DFT results

formula, space group, case, method, strain normal to the (001) plane [%]
Ru2Co11NiZn2 intermetallic, I4/mmm, (001) in-plane biaxial strain of -2%, DFT-PBEsol, 2.488
AgCuPS4, I-4, (001) in-plane biaxial strain of +1.5%, DFT-r2SCAN, -2.307
Fe2Ru9Cu intermetallic, P4/mmm, (001) in-plane biaxial strain of +0.75%, DFT-PBEsol, -0.738
Nb3Au2 intermetallic, I4/mmm, (001) in-plane biaxial strain of -1%, DFT-r2SCAN, 1.024
NpCu4Al8, I4/mmm, +1.5% biaxial strain in the (001) plane, DFT-PBEsol, -0.804
TaW4Cr4, I4/mmm, -1% biaxial strain in the (001) plane, DFT-r2SCAN, 0.792
TaNbPd intermetallic, P4/nmm, (001) in-plane biaxial strain of -4.5%, DFT-r2SCAN, 5.963
KAlSe2 (potassium aluminum selenide), I4/mcm, (001) in-plane biaxial strain of +1.2%, DFT-HSE06, -0.204
CaFeNiSi2 (calcium iron nickel silicide), I-4m2, (001) in-plane biaxial strain of -3%, DFT-r2SCAN, 2.604
Nb3VSe10 (niobium vanadium selenide), Pm, (001) in-plane biaxial strain of +2%, r2SCAN+D3(BJ), -2.593
BaSrTi2Sn4O12, I4mm, (001) in-plane biaxial strain of -1%, DFT-PBEsol, 2.856
Hf3ZrO8, I-42m, +1% biaxial strain in the (001) plane, DFT-r2SCAN, -0.417
Hf5Cd4Al intermetallic, P4/mmm, (001) in-plane biaxial strain of +0.5%, DFT-r2SCAN, -0.740
Ti4CoCu8Al3 intermetallic, P4/mmm, (001) in-plane biaxial strain of -0.8%, DFT-PBEsol, 1.207
Mg2Hg3Te5, I-4m2, +0.8% biaxial strain in the (001) plane, DFT-HSE06, -1.077
TiCo2Sn intermetallic, P4/mmm, (001) in-plane biaxial strain of -1%, DFT-r2SCAN, 0.755
WMoGeSi3, P4mm, (001) in-plane biaxial strain of +1.5%, DFT-r2SCAN, -0.519
Y4AuZn intermetallic, P4/mmm, (001) in-plane biaxial strain of +2.4%, DFT-r2SCAN, -2.558
TiNi2Pt intermetallic, P4/mmm, (001) in-plane biaxial strain of +1.5%, DFT-r2SCAN, -1.575
Ba2IrO4, I4/mmm, -1% biaxial strain in the (001) plane, DFT-r2SCAN, 0.629
FePt4Zn intermetallic, P4/mmm, (001) in-plane biaxial strain of -3%, DFT-PBEsol, 3.607
Hf3FeIr2 intermetallic, P4/mmm, (001) in-plane biaxial strain of -2.4%, DFT-r2SCAN, 2.479
FePd6Sb (iron palladium antimonide), P4/mmm, (001) in-plane biaxial strain of +3%, DFT-PBEsol, -4.021
Ta3NbMo2 intermetallic, I4/mmm, (001) in-plane biaxial strain of +0.5%, DFT-r2SCAN, -0.493
MgMnSe2 (magnesium manganese selenide), P-4m2, (001) in-plane biaxial strain of +2%, DFT-PBEsol, -3.141
CuSnSb2 (copper tin antimonide), I-42d, (001) in-plane biaxial strain of -1.5%, DFT-r2SCAN, 2.283
AgAl2S4 (silver aluminum sulfide), P-42m, (001) in-plane biaxial strain of +1.5%, DFT-r2SCAN, -1.447
NbMo8 intermetallic, I4/mmm, (001) in-plane biaxial strain of -1%, DFT-r2SCAN, 0.671
ScTiPd6, P4/mmm, -2% biaxial strain in the (001) plane, DFT-r2SCAN, 2.409
AgCuCdSiTe4, I-4, (001) in-plane biaxial strain of +0.8%, DFT-HSE06, -0.944
InCuFe2S4 (indium copper iron sulfide), I-42m, (001) in-plane biaxial strain of +0.75%, DFT-PBEsol, -1.121
chalcopyrite ZnSiP2, I-42d, +0.8% biaxial strain in the (001) plane, DFT-HSE06, -0.752